First-principles data

1. Sc4O2SbTe in P-6m2: SevenNet-0 (machine-learned potential) C44 46.60 GPa, ν_VRH 0.347, polycrystalline longitudinal sound velocity 4.972 km s⁻¹, polycrystalline shear wave velocity 2.409 km s⁻¹, θD from elastic constants 311.7 K
2. TaFeRh2 in P4/mmm, at the lattice parameters of TaRuRh2: MACE-MPA-0 (machine-learned potential) (remark: without LO-TO splitting) highest Γ-point phonon frequency 189 cm^-1
3. AuPd in I41/amd: HSE06 (remark: doubtful: it includes the strain energy of another functional's geometry) formation energy from the elements -0.1 eV per atom
4. ScBiO4 in C2/c: SevenNet-l3i5 (machine-learned potential) V/N 12 A^3/atom
5. YZrTe in P4/nmm: PBEsol bulk resistivity at room temperature 24 μΩ·cm
6. Ta in Im-3m, +4.5% [110]/[001] shear strain: r2SCAN (remark: doubtful) E_strain 8.441 meV atom⁻¹
7. TiPd4 in I4/m, on the lattice of TiCu4: HSE06 density of states within about 0.2 eV of the Fermi energy 0.609 states/eV per atom
8. Pb3ZnSe2Te2 in R-3m: HSE06 V/N 29 A^3/atom
9. Ag4Al in Immm: PET-MAD-S 1.6 (machine-learned potential) bulk modulus 84 GPa
10. SbSO3F in P21/m: LDA V/N 15 A^3/atom
11. In2PtAg in P4/mmm: HISS+SOC (remark: doubtful) avg. Fermi velocity vF 11.74 10⁵ m/s
12. BaCu2In in R-3m: PBEsol bulk resistivity at room temperature 27 μΩ·cm
13. V4ZnInN2 in P-6m2: r2SCAN V/N 12 A^3/atom
14. AgCuZnSiTe4 in I-4: rev-vdW-DF2 me* 0.06 m0
15. RhPt5 in C2/m: optPBE-vdW formation energy from the elements 0.0 eV per atom
16. Rb2AuCuTe2 in P-6m2, at the lattice parameters of K2AuCuTe2: r2SCAN nearest-neighbor distance averaged over all atoms 2.979 Å, avg. NN distance at the Rb site (12 neighbors) 3.632 Å
17. Sc3TaO7 in C2221: PBEsol0 theoretical Eg 5.8 eV
18. cubic CdTe: DD-r2SCANH theoretical Eg 1.6 eV [expt.: band gap = 1.5 eV (sphalerite, at Γ)]
19. InGa3AlP5 in R3m: optPBE-vdW formation energy from the elements -0.4 eV per atom
20. La4S2TeSeH4 in C2/m: PBEsol formation energy from the elements -1.5 eV per atom
21. CdZn3SeTe2S in Pm: Stillinger-Weber (force field) V/N 26 A^3/atom
22. Ta2WRu2 in I4mm: r2SCAN V/N 16 A^3/atom
23. Li2AcBSe2S2 in Fmm2: r2SCAN average distance between each Se atom and its closest neighbour 2.101 Å
24. Ga4TeS3 in P3m1, (0001) biaxial strain, ε = -0.75%: PET-MAD-S 1.6+D3(BJ) (machine-learned potential) (remark: without LO-TO splitting) highest Γ-point phonon frequency 349 cm^-1